C8H14Cl2Cu2N4S2 (No. 14)
functional: r2SCAN+rVV10
distance to the next valence band: 0.00 eV

ZnC4N2H4I2 (P21/m)
functional: DFT-HSE06
calculated band gap: 2.70 eV

Ca2PdZn4Ge3 (No. 115)
functional: DFT-r2SCAN
states at the Fermi level: 0.29 per eV per atom

Na3Mn2USe6 (No. 12)
functional: DFT-r2SCAN
other spins edge below the valence band top: 1.04 eV
other spins edge above the conduction band bottom: 0.64 eV

V4Mn3Ga (Pmmm)
functional: DFT-r2SCAN
states at the Fermi level: 0.63 per eV per atom

FrAcSe2 (R-3m)
functional: r2SCAN+rVV10
electrons per atom (filled shells, Ac 6d): 1.7
electrons per atom (filled shells, Ac 5f): 0.4
band centre from the valence band top (filled shells, Ac 5f): -1.73 eV
electrons per atom (filled shells, Se 4p): 4.8
band centre from the valence band top (filled shells, Se 4p): -0.82 eV

Tl4SnTe3 (No. 140)
functional: r2SCAN+rVV10
hole mass (in the ab plane): 0.27 m_e
hole mass (along c): 0.19 m_e

Fe2Co (P-3m1)
functional: DFT-r2SCAN
volume: 11.4 Å³ per atom

NbFeB2 (No. 62)
functional: DFT-r2SCAN
elastic constant (C11): 458 GPa
elastic constant (C12): 140 GPa
elastic constant (C13): 116 GPa
elastic constant (C22): 524 GPa
elastic constant (C23): 155 GPa
elastic constant (C33): 510 GPa

Sc3MgGa12 (No. 123)
functional: DFT-r2SCAN
width of hyperbolic range: 0.00 eV
mean interband ε2 from 800 to 2500 nm: 52

FePd6Au5 (Cmmm)
functional: DFT-r2SCAN
nearest neighbours (Pd–Au): 2.71 Å
nearest neighbours (Fe–Pd): 2.72 Å

Ca2Ag5Al4 (No. 69)
functional: DFT-r2SCAN
volume: 20.8 Å³ per atom

Sr2ScAlSe5 (No. 36)
functional: r2SCAN+rVV10
mean Bader basin volume (Sr): 19.1 Å³
mean Bader basin volume (Sc): 10.9 Å³
mean Bader basin volume (Al): 6.1 Å³
mean Bader basin volume (Se): 35.0 Å³

V3PN (No. 63)
functional: DFT-r2SCAN
unscreened plasma energy of free electrons: 3.63 eV
least unscreened plasma energy over polarisations: 2.92 eV
lowest plasmon: 22.31 eV
plasmonic quality −ε1/ε2 at 633 nm: 0.31
sunlight absorbed by an opaque piece: 36 %
daylight through a 10 nm film: 21 %

Sr3Pd2Sb4 (No. 12)
functional: r2SCAN+rVV10
states at Fermi level with spin-orbit coupling: 0.45 per eV per atom

La2Ni4ZnAs3 (P-4m2)
functional: DFT-r2SCAN
volume: 16.8 Å³ per atom

EuSO4 (Pnma)
functional: r2SCAN+U
mean spins with what they induce (Eu): 6.99 μB

Ca2HgAs2 (No. 36)
functional: r2SCAN+rVV10
distance to the next valence band: 0.10 eV

Cu2ZrTeSe2 (No. 12)
functional: DFT-r2SCAN
electron mass (along b): 0.23 m_e
electron mass (at 28° from [101]): 0.94 m_e
electron mass (at 24° from [10−1]): 2.5 m_e

β-Bi2Ti4O11
functional: DFT-HSE06
calculated band gap: 3.53 eV
measured: Bi2Ti4O11 (monoclinic, C2/c): optical gap = 3.24 eV (powder, UV-Vis diffuse reflectance)

V5Ga (No. 65)
functional: DFT-r2SCAN
field gradient Vzz (Ga): 4.78 ×10²¹ V/m²
field gradient's asymmetry (Ga): 0.48
quadrupole coupling size (Ga): 19.8 MHz
highest NQR line (Ga): 10.2 MHz

CaCeN2 (No. 141)
functional: DFT-HSE06
calculated least direct gap: 2.24 eV
calculated band gap with spin-orbit coupling: 1.99 eV

Ca4AcO(BO3)3 (Cm)
functional: DFT-r2SCAN
mean Bader charge (Ca): 1.62 e
mean Bader charge (Ac): 2.29 e
mean Bader charge (B): 2.40 e
mean Bader charge (O): -1.60 e

MnGaSe3 (No. 12)
functional: r2SCAN+rVV10
volume: 24.0 Å³ per atom

CaEuH2I2 (No. 99)
functional: DFT-HSE06
calculated band gap: 2.62 eV

CsNaCd3O4 (No. 8)
functional: DFT-r2SCAN
calculated band gap: 1.08 eV

Y5Mo2O12 (No. 12)
functional: r2SCAN+U
bulk over shear modulus: 2.19
longitudinal sound speed: 7.08 km/s
transverse sound speed: 3.77 km/s
mean sound speed: 4.21 km/s
Debye temperature: 531 K
minimum lattice thermal conductivity: 1.5 W/(m K)

Y2NpO6 (No. 71)
functional: r2SCAN+U
electrons per atom (filled shells, Y 4d): 1.1
band centre from the valence band top (filled shells, Y 4d): -3.24 eV
electrons per atom (filled shells, Np 6d): 1.5
band centre from the valence band top (filled shells, Np 6d): -4.06 eV
electrons per atom (filled shells, Np 5f): 3.5
band centre from the valence band top (filled shells, Np 5f): -1.94 eV

Rb2MoSe4 (No. 62)
functional: r2SCAN+rVV10
mean Bader basin volume (Rb): 28.2 Å³
mean Bader basin volume (Mo): 16.5 Å³
mean Bader basin volume (Se): 38.9 Å³

CaPu(BO3)2 (No. 148)
functional: DFT-HSE06
calculated band gap: 3.27 eV

CsCu2VBr8 (No. 12)
functional: r2SCAN+rVV10
nearest neighbours (Cu–Br): 2.30 Å
nearest neighbours (V–Br): 2.49 Å
nearest neighbours (Cs–Br): 3.63 Å

Y2Ni3RhGe4 (No. 115)
functional: DFT-r2SCAN
states at the Fermi level per eV per atom of its element (Y 4d): 0.57
states at the Fermi level per eV per atom of its element (Ni 3d): 0.39
states at the Fermi level per eV per atom of its element (Rh 4d): 0.53
states at the Fermi level per eV per atom of its element (Ge 4s): 0.031
states at the Fermi level per eV per atom of its element (Ge 4p): 0.27